formula & space group & method & net spin moment [μB/atom] \\
\hline
Cr₃CsS₅ & C2/m & DFT-PBE & 0.33 \\
Al₂Co₃Fe & P3̄m1 & DFT-r2SCAN & 0.85 \\